First-principles data

At the r2SCAN level, Y<sub>3</sub>Au<sub>2</sub>Sn<sub>4</sub> (C2/m, #12) shows an atomic volume of 25.4 Å3/atom.
According to r2SCAN, Ta<sub>2</sub>Mn (I4/mmm, #139) has an atomic volume of 15.5 Å3/atom.
According to r2SCAN, Sc<sub>3</sub>Rh<sub>2</sub>Ga (P4/mmm, #123) has an atomic volume of 17.3 Å3/atom.
According to r2SCAN+rVV10, Na<sub>2</sub>LaBr<sub>4</sub> (Imma, #74) has an atomic volume of 32.3 Å3/atom.
According to r2SCAN+rVV10, C4H6AgN3O5 (Pnma) has an atomic volume of 9.5 Å3/atom.
At the r2SCAN level, Zr<sub>3</sub>Pd<sub>2</sub>In<sub>3</sub> (P-62m, #189) shows an atomic volume of 20.5 Å3/atom.
At the r2SCAN+rVV10 level, C<sub>22</sub>H<sub>42</sub>N<sub>4</sub>NiO<sub>6</sub> (P-1, #2) shows an atomic volume of 7.6 Å3/atom.
According to r2SCAN, YMn2Si3 (yttrium manganese silicide) (Cmcm) has an atomic volume of 15.1 Å3/atom.